Simulation summary

When the silicon self-interstitial (Siᵢ) in quartz (silica) [P3₂21, No. 154] (net spin 0 μB at charge +2 and 1 μB at charge +1, in a metastable form at charge +1) is calculated with DD-r2SCAN (remark: such values missed their lab check), the classical (Franck-Condon) emission energy for radiative electron capture at charge +2 is 2.00 eV, the vertical photoionisation energy for electron release from charge state +1 is 5.55 eV, the vertical optical emission energy, defect to valence band, charge +1 before capture is 5.03 eV and the vertical absorption energy for exciting a valence band electron to the defect at charge +2 is 8.58 eV.
We ran HSE06 on r2SCAN geometries on an O atom (neighbours Ga at 1.93 Å (which has 5 O), Zn at 2.00 Å (4 O), Ga at 2.00 Å (5 O), In at 2.32 Å (6 O); 2.28 Å from the defect) at an O vacancy holding one H (charge -1; as H on metal; the missing O was bonded to 1 In, 1 Ga and 2 Zn; nearest metals Zn at 1.6 Å, Zn at 1.9 Å, Ga at 2.2 Å, In at 2.6 Å and Ga at 3.0 Å) in a-InGaZnO₄ model prepared by cooling at 3 K/ps (remark: such values missed their lab check; a learned potential made the glass; metals trap two of the electrons, and in HSE06 such forms are almost never as stable as charge +1) and found that its oxygen-17 quadrupolar coupling C_Q is 2.16 MHz and its asymmetry ηQ of the quadrupole coupling tensor is 0.32.
We ran RPBE//rev-vdW-DF2 on CH₃N(C)CH₂CH₂NCH₃* → CH₃N(C)CH₂CH₂NCH₂* + H* on Al/Ni-terminated NiAl(110) and found that its Ea from the adsorbed reactant is 0.95 eV.
We ran HISS on interstitial Au in α-Al2O3 [R-3c] (net spin 0 μB at charge +1 and 1 μB at charge 0, in a metastable form at charge +1) (remark: one charge is never the lowest (negative U); such values missed their lab check) and found that its luminescence band width at 0 K for capture of an electron by the defect with charge +1 is 0.64 eV and its full width at half maximum of the emission band at 0 K for hole capture at charge 0 is 0.62 eV.
We ran r2SCAN-D4/SMD//B3LYP-D4 with 12 explicit outer waters on the formation of [AlBr(H₂O)₅]²⁺ from [Al(H₂O)₆]³⁺ and Br⁻ in aqueous solution with release of H₂O (remark: the same calculation in ωB97M-V/SMD missed its lab check; the method's mean absolute error on like measurements is 1.9 log units) and found that its decadic logarithm of the complexation constant at 25 °C is -7.8.
When the etch step (*Si)SiF3 + HF(g) → *SiH + SiF4(g) (HF breaking the last Si-Si back bond; once the site has reacted with 2 HF) on Si₀.₅Ge₀.₅(100)-(2×1) with its dimer atoms each bearing one H (at a site where one Si atom starts bonded to F at 1.58, F at 1.59, F at 1.59, Si at 2.33 Å, 1.22 nm² cell) is calculated with transition-state theory on r2SCAN+rVV10 (remark: this method missed its lab check on barriers; one random arrangement of the alloy), the log10 r (r in s⁻¹ per free site) from the gas phase at 1 Torr, 25 °C is -16.0, the log10 r (r in s⁻¹ per free site) from the gas phase at 1 Torr, 250 °C is -8.1, the log10 r (r in s⁻¹ per free site) from the gas phase at 1 Torr, 600 °C is -3.7, the log10 of the surface reaction rate constant in s⁻¹ at 25 °C, from the adsorbed state is -11.2, the log10 of the surface reaction rate constant in s⁻¹ at 250 °C, from the adsorbed state is -1.4 and the log10 of the surface reaction rate constant in s⁻¹ at 600 °C, from the adsorbed state is 3.8.
When the reaction PH3(g) → PH2* + H* (dissociative adsorption) at the two atoms of one dimer (bare Si and bare Si) on clean Si(001)-2×1, calculated in a cell of four dimers (1.18 nm² cell) is calculated with r2SCAN+rVV10 (remark: not checked against measurements), the adsorption energy before reaction (negative if bound) is -1.29 eV and the energy of the product relative to the separated reactants is -2.39 eV.
We ran optB88-vdW//r2SCAN+rVV10 on the reaction MoCl5 → MoCl4* + Cl* at a full inhibitor layer of N,N-dimethylaniline (bound by PhNMe2 → C8H10N* + ½ H2; 2.0 per nm²) on clean Mo(110) surface (1.54 nm² cell) (remark: not checked against measurements) and found that its final-state energy with products adsorbed, relative to reactants at infinite separation is -2.42 eV.
When the reaction CH2N* → HCN* + H* on Si-terminated ZrSi2(021) (axes c < a < b) is calculated with harmonic transition-state theory on r2SCAN+rVV10//rev-vdW-DF2 (remark: the same calculation in rev-vdW-DF2 missed its lab check on barriers), the log10 of the rate constant of the forward reaction in s⁻¹ at 200 °C is 2.1, the log10 of the rate constant of the forward reaction in s⁻¹ at 300 °C is 3.9, the log10 of the rate constant of the forward reaction in s⁻¹ at 400 °C is 5.3 and the lg(k_rev/s⁻¹) at 300 °C, site-normalised, unit coverages is 3.9.
We ran r2SCAN+rVV10 on Mg-Zr co-doped wurtzite GaN with 4.17% Mg and 4.17% Zr on the cation sites (stress-free, one quasi-random Ga44Mg2Zr2N48 cell) (remark: this method missed its lab check) and found that its ordinary component of the high-frequency dielectric tensor, E ⊥ c is 5.47 and its out-of-plane optical dielectric constant (parallel to c) is 5.65.
When a surface Ru atom (bonded to 2 H and 9 Ru, and to S of the adsorbate; 0.1 Å above the adsorbate-free surface's top heavy atom; one of 3 alike) beside reacted COS (turned into CHOS (with H from the slab, on Ru)) on (0001) surface of ruthenium with every fcc hollow occupied by one hydrogen atom (coverage 0.99 per nm²) is calculated with PBEsol ΔSCF on r2SCAN+rVV10 geometries (remark: its lab check passed, but had no case like this; other products may be lower), the Ru 3d5/2 binding energy (referenced to the Fermi level, calibrated to one measured line) is 279.91 eV and the Ru 3d5/2 relative binding energy (substrate line set to zero) is -0.08 eV.
When La on Hf's site next to a vacancy of O in monoclinic HfO2 [P21/c] (charge 0, spin 1/2, on the O site with 3 Hf at a mean 2.08 Å, about C1 symmetry, nucleus: La with 7 O at 2.23 to 3.13 Å, part of the defect, 3.74 Å from the atom with the most spin) is calculated with HSE06 (remark: hardly checked against measurements for such a metal; the isotropic part lacks core polarization), the ¹³⁹La Fermi contact hyperfine coupling is 393 MHz and the anisotropic ¹³⁹La hyperfine coupling constant b (A∥ = a + 2b) is 43.6 MHz.
When the third intermediate in the aqueous oxidation of the Ge-S bond of GeH2(OH)-SGeH3 (a cluster model of GeS2) by Br2 (3 further explicit waters, etchant at 1 mol/L, multistep oxidation; at this point: with the bond broken and a new group on the center) is calculated with B3LYP-D4/C-PCM, the r(Ge–S_leaving) is 5.595 Å.
We ran rev-vdW-DF2 on Hf(MeCp)2Me(OMe) adsorbed on bare TiN(100) (coverage 0.56 per nm², intact) and found that its shortest bond from adsorbate O to surface Ti is 2.48 Å.
When an isolated pair of neutral Ru and Re atoms (lowest electronic state found, relative to the separate atoms) is calculated with scalar-relativistic Hartree-Fock (remark: not checked against measurements; lacks spin-orbit coupling, which matters here), the potential energy of interaction with the atoms 1.8 Å apart is 6.912 eV and the potential energy of interaction with the atoms 2 Å apart is 3.774 eV.
We ran DD-PBE0 on HSE06 geometries on the vacancy–oxygen complex (V_Si–Oᵢ) in beta-silicon nitride (charge +3, spin 1/2, about C1 symmetry, nucleus: Si with 4 N at 1.71 to 1.77 Å, 2.68 Å from the atom with the most spin) (remark: the isotropic part lacks core polarization) and found that its ²⁹Si isotropic hyperfine coupling constant is -35.3 MHz and its ²⁹Si anisotropic hyperfine parameter b (with A∥ = a + 2b) is -3.89 MHz.
We ran r2SCAN+rVV10//rev-vdW-DF2 on Ir(C₂H₄)₂(acac) adsorbed on the Ir(211) surface (acac: acetylacetonate) (remark: the same calculation in rev-vdW-DF2 missed its lab check) and found that its E_ads (negative if bound) is -3.92 eV and its E_form using solid Ir and CH₄, H₂O and H₂ gases as references is 7.71 eV.
When a Ga atom (neighbours O at 1.91, 1.92 and 1.93 Å; H at 1.73 Å; nearest metal Zn at 2.61 Å; 1.73 Å from the defect) with the most spin in its sphere at an O vacancy holding one H (charge 0; as H on metal; the missing O was bonded to 2 Ga and 1 Zn; nearest metals Ga at 1.8 Å, Zn at 2.0 Å, Ga at 2.4 Å, Zn at 2.5 Å and Zn at 3.1 Å) in amorphous mixed oxide of indium, gallium and zinc in the atomic proportions 1:3:6 is calculated with r²SCAN (remark: not checked against measurements; a learned potential made the glass; it may ionize in a larger cell; this method's Ga and In couplings were 30 to 70% too small in two measured radicals; the isotropic part lacks core polarization; this form is never the stable one in HSE06), the Ga-69 isotropic HFCC is 1021 MHz, the smallest-magnitude principal value of the ⁶⁹Ga hyperfine tensor is 965 MHz, the ⁶⁹Ga hyperfine tensor eigenvalue of second-largest magnitude is 967 MHz and the principal ⁶⁹Ga hyperfine coupling constant of largest magnitude is 1131 MHz.
When a substitutional gallium atom (GaAl) in aluminum [Fm3̄m, No. 225] is calculated with LAK + defect scattering theory, the dilute-limit defect resistivity per at.% is 0.203 μΩ cm per at.%.
We ran RPBE//r2SCAN+rVV10 on the removal of one surface atom as CuBr(g) on initially bare Cu(110), after adsorbing 1.4 Br per nm² (0.72 nm² cell) (remark: not checked against measurements; an upper bound) and found that its ΔE_rem (minimum over sites found, any ligands supplied by the surface) is 2.84 eV.
We ran r2SCAN+rVV10 on one Cl atom on free-standing monolayer h-BN with a divacancy (remark: r2SCAN+rVV10 missed the one such barrier measured; bonds of the sheet break open; only between two bound sites, not for getting free; leaving the opening costs more) and found that its activation barrier for migration from the landing site through the 2D layer is 0.80 eV.
When monoclinic ZrO₂, space group P21/c, doped with scandium (18.8% of cation sites) and containing 4.69% compensating oxygen vacancies (stress-free, one quasi-random Zr26Sc6O61 cell) is calculated with PBEsol (remark: not checked against measurements), the average high-frequency dielectric constant ε∞ is 5.09.
We ran LDA on t-ZrO₂:Ca (P42/nmc) with 3.12% Ca on the cation sublattice and 1.56% charge-compensating V_O on the O sublattice (clamped to the polar phase's (001) plane at 0% biaxial strain, in its own lowest orientation, one quasi-random Zr31CaO63 cell) (remark: the same calculation in r2SCAN+rVV10 missed its lab check) and found that its tr(ε^S)/3 (static, relative) is 43.5, its zero-frequency out-of-plane permittivity, strain-clamped, with in-plane fourfold axis is 55.0, its lowest principal static dielectric constant at constant strain is 20.8, its intermediate principal low-frequency dielectric constant at constant strain, ionic plus electronic is 52.0 and its largest principal static dielectric constant at fixed strain is 57.7.
We ran r2SCAN+rVV10 on a vacuum-separated Hf₀.₅Zr₀.₅O₂ (001) slab containing 4 cation planes and constructed from the non-centrosymmetric orthorhombic structure (space group Pca2_1) (polar axis c, Hf and Zr in alternate planes, with 2 H2O taken up on each face per 26 Å² cell, faces named by its polarization as cut) (remark: not checked against measurements) and found that its energy of the parent bulk crystal relative to the bulk monoclinic (P21/c) phase is 39.3 meV per cation.
When a Ga atom (bonded to 4 O; 2.62 Å from the defect) at an O vacancy (charge +2; the missing O was bonded to 1 In, 1 Ga and 2 Zn; nearest metals Zn at 2.0 Å, Zn at 2.3 Å, In at 2.6 Å, Ga at 2.6 Å and In at 3.3 Å) in amorphous mixed oxide of indium, gallium and zinc in the atomic proportions 3:1:2 is calculated with r²SCAN (remark: such values missed their lab check; a learned potential made the glass), the C_Q(⁷¹Ga) is 12.3 MHz and the asymmetry ηQ of the quadrupole coupling tensor is 0.41.